* InGaZnO4 with an amorphous structure, O atom (of a hydroxyl; neighbours Zn at 1.95 Å (which has 4 O), In at 2.11 Å (6 O), In at 2.41 Å (6 O); H at 0.979 Å; 0.98 Å from the defect) at interstitial H (charge +1; as a hydroxyl; nearest metals Zn at 2.3 Å, Zn at 2.5 Å, In at 2.5 Å, In at 2.6 Å and In at 2.8 Å): r²SCAN with half a core hole (remark: such values missed their lab check; a learned potential made the glass) shift in the O K-edge absorption threshold with respect to the same atom without the defect 2.07 eV, defect-induced shift of the same atom's O K-edge absorption centroid 1.47 eV